Computed values

[r2SCAN+U shifted to the HSE06 gap] Sr3NiIrO6 in R-3c: energy at which direct absorption first reaches 10 per micrometre = 1.64 eV, ideal solar cell efficiency for a 0.5 μm thick absorber with direct absorption only = 21.2 %
[r2SCAN shifted to the HSE06 gap] YAG (Y₃Al₅O₁₂): energy at which direct absorption first reaches 10 per micrometre = 7.64 eV, direct absorption coefficient at 589 nm = 0.00 per μm, ideal solar cell efficiency for a 0.5 μm thick absorber with direct absorption only = 0.0 %